First-principles data

Compound & Space group & System & Method & Remark & Result & measured \\
\hline
Co1 Sb1 Se1 (001) surface & No. 61 & no spin & r2SCAN & - & surface energy σ 0.70 J m-2 & - \\
As2 Mg2 Zn1 & No. 142 & temperature: 300 & Boltzmann equation in PET-MAD, on a structure that the potential relaxed and DFT didn't & - & relative coherence contribution to the lattice thermal conductivity at 300 K (BTE, machine-learned potential) 38.40 %; four-phonon scattering fraction for heat-carrying phonons at 300 K (BTE, MLIP) 10.3 %; phonon mean free path at 50% cumulative lattice thermal conductivity at 300 K (BTE, machine-learning potential) 25.0 nm; MLIP lattice thermal conductivity in the a direction at 300 K from the phonon BTE 0.98 W m⁻¹ K⁻¹; MLIP-based phonon thermal conductivity in the b direction at 300 K from Boltzmann transport theory 0.98 W m⁻¹ K⁻¹; c-axis κ$_{lat}$ at 300 K from Boltzmann transport with a machine-learned force field 0.81 W m⁻¹ K⁻¹ & - \\
Ge3 Sb2 Zn1 & No. 113 & - & r2SCAN & - & bulk modulus 54 GPa & - \\
β-Nb$_{2}$C & No. 162 & - & r2SCAN & - & lowest principal value of ρ$_{e}$-ph at 300 K from r2SCAN with any correction for spin-orbit interaction 30.50 micro-ohm cm & - \\
NiAu3O6 & R-3m & - & r2SCAN+U & - & net magnetization 0.10 μ_B/atom & - \\
zincblende BP & No. 216 & - & r2SCAN & - & modulus of rigidity 174 GPa; Young's modulus (Y) 388 GPa & shear modulus 136 GPa, Young's modulus 324 GPa \\
As3 B3 Se1 Zn1 & No. 160 & - & r2SCAN & - & calculated band gap 0.24 eV & - \\
TbVB4 & Cmmm & - & r2SCAN & 4f moments left out & net magnetization 0.00 μ_B/atom & - \\
B2 N1 Ti1 V2 & No. 59 & spin-orbit: if heavy & phonons alone in r2SCAN, at 300 K & - & phonon contribution to the electrical resistivity at 300 K at the r2SCAN level, with any spin-orbit coupling (SOC) correction included 31.63 micro-ohm cm; conduction-electron mean free path at 300 K calculated with r2SCAN plus any correction for spin-orbit interaction 5.6 nm & - \\
Ag1 Li1 Se1 & No. 166 & - & r2SCAN+D4 & - & decomposition energy (negative if stable) 45 meV/atom; N(E$_{F}$) 0.00 per eV per atom & - \\
SrCN2 & Pnnm & - & r2SCANh & without LO-TO splitting & highest phonon wavenumber at q = 0 (without LO–TO splitting) 2095 1/cm & - \\
Ba4 Bi2 Te1 & No. 122 & temperature: 900, bands: hse06, carriers: electrons, doping: 19 & AMSET without the carriers' screening of phonons (r2SCAN's bands fitted to HSE06's, with spin-orbit coupling) & - & thermoelectric power from AMSET for 10¹⁹ electrons/cm³ at 900 K -487 uV/K; n-type PF_max at 900 K calculated with AMSET 3.8 μW/(cm K²); AMSET power factor at 900 K and optimal electron doping along the most favourable axis 4.9 μW/(cm K²); best-to-worst-axis S²σ ratio at 900 K from AMSET, at the electron concentration that maximizes the best-axis S²σ 1.5; peak n-type ZT at 900 K with an assumed lattice thermal conductivity 0.29 & - \\